Calculations on an In atom (with a share of the trapped electrons; neighbours O at 2.08, 2.22 and 2.26 Å; nearest metal In at 2.93 Å; 3.18 Å from the defect) at interstitial H (charge -1; as a hydroxyl; nearest metals In at 2.4 Å, In at 2.6 Å, In at 2.6 Å, In at 2.9 Å and In at 2.9 Å) in amorphous In2O3 with r2SCAN meta-GGA (remark: not checked against measurements; a learned potential made the glass; it may ionize in a larger cell; metals trap two of the electrons, and in HSE06 such forms are almost never as stable as charge +1; includes a lasting rearrangement of the glass; without the cell's charged background, about 0.2 eV higher per unit of positive charge; with the core hole its sign may differ) yield an initial-state In 1s binding-energy shift (relative to its element's mean in the defect-free film) of 0.40 eV and an initial-state In 1s binding-energy shift (relative to the same atom without the defect) of 0.18 eV.
With r2SCAN meta-GGA, we obtain for an In atom (bonded to 5 O; 3.07 Å from the defect) at interstitial H (charge -1; as a hydroxyl; nearest metals In at 2.4 Å, Zn at 2.4 Å, In at 2.5 Å, Ga at 2.6 Å and In at 3.1 Å) in amorphous In-Ga-Zn-O (In:Ga:Zn = 3:2:1) (remark: not checked against measurements; a learned potential made the glass; metals trap two of the electrons, and in HSE06 such forms are almost never as stable as charge +1; without the cell's charged background, about 0.2 eV higher per unit of positive charge; with the core hole its sign may differ) an initial-state In 1s binding-energy shift (relative to its element's mean in the defect-free film) of -0.20 eV and an initial-state In 1s binding-energy shift (relative to the same atom without the defect) of 0.10 eV.
With r2SCAN meta-GGA, we obtain for an In atom (bonded to 6 O; to 5 O without the defect; 2.89 Å from the defect) at interstitial H (charge -1; as a hydroxyl; nearest metals Ga at 2.3 Å, In at 2.8 Å, In at 2.8 Å, In at 2.9 Å and Ga at 2.9 Å) in amorphous In-Ga-Zn-O (In:Ga:Zn = 2:3:1) (remark: not checked against measurements; a learned potential made the glass; metals trap two of the electrons, and in HSE06 such forms are almost never as stable as charge +1; includes a lasting rearrangement of the glass; without the cell's charged background, about 0.2 eV higher per unit of positive charge; with the core hole its sign may differ) an initial-state In 1s binding-energy shift (relative to its element's mean in the defect-free film) of 0.11 eV and an initial-state In 1s binding-energy shift (relative to the same atom without the defect) of -0.08 eV.
Calculations on an In atom (bonded to 5 O; 3.82 Å from the defect) at interstitial H (charge +1; as a hydroxyl; nearest metals Ga at 2.4 Å, In at 2.6 Å, Ga at 2.9 Å, In at 2.9 Å and In at 3.1 Å) in amorphous In-Ga oxide (In:Ga = 2:1) with r2SCAN meta-GGA (remark: not checked against measurements; a learned potential made the glass; without the cell's charged background, about 0.2 eV higher per unit of positive charge; with the core hole its sign may differ) yield an initial-state In 1s binding-energy shift (relative to its element's mean in the defect-free film) of 0.19 eV and an initial-state In 1s binding-energy shift (relative to the same atom without the defect) of 0.03 eV.